DFT results

compound & space group & case & method & result \\
\hline
IrPS & Pmn21 & temperature: 300 & DFT (r2SCAN) & four-phonon scattering fraction for heat-carrying modes at 300 K from the Boltzmann transport equation with r2SCAN 2 %; mean free path above which phonons carry half of the heat at 300 K (Boltzmann transport, r²SCAN) 212.2 nm \\
SrBr2 & Pnma & temperature: 300 & r2SCAN+rVV10 & four-phonon scattering fraction for heat-carrying modes at 300 K from the Boltzmann transport equation with r2SCAN 16 %; mean free path above which phonons carry half of the heat at 300 K (Boltzmann transport, r²SCAN) 3.5 nm \\
BaB2S4 & I422 & temperature: 300 & r2SCAN+rVV10 & four-phonon scattering fraction for heat-carrying modes at 300 K from the Boltzmann transport equation with r2SCAN 7 %; mean free path above which phonons carry half of the heat at 300 K (Boltzmann transport, r²SCAN) 20.3 nm \\
BaZr(BO3)2 & R-3 & temperature: 300 & DFT (r2SCAN) & four-phonon scattering fraction for heat-carrying modes at 300 K from the Boltzmann transport equation with r2SCAN 28 % \\
RaSrAs2 & P-62m & temperature: 300 & r2SCAN+rVV10 & four-phonon scattering fraction for heat-carrying modes at 300 K from the Boltzmann transport equation with r2SCAN 6 %; mean free path above which phonons carry half of the heat at 300 K (Boltzmann transport, r²SCAN) 30.3 nm \\
Li2B2Se5 & Cmcm & temperature: 300 & DFT (r2SCAN) & four-phonon scattering fraction for heat-carrying modes at 300 K from the Boltzmann transport equation with r2SCAN 15 %; mean free path above which phonons carry half of the heat at 300 K (Boltzmann transport, r²SCAN) 19.5 nm \\
Ce2N2Te & I4/mmm & temperature: 300 & DFT (r2SCAN) & four-phonon scattering fraction for heat-carrying modes at 300 K from the Boltzmann transport equation with r2SCAN 13 %; mean free path above which phonons carry half of the heat at 300 K (Boltzmann transport, r²SCAN) 17.0 nm \\
LaThN2Cl & P3m1 & temperature: 300 & DFT (r2SCAN) & four-phonon scattering fraction for heat-carrying modes at 300 K from the Boltzmann transport equation with r2SCAN 8 %; mean free path above which phonons carry half of the heat at 300 K (Boltzmann transport, r²SCAN) 31.6 nm \\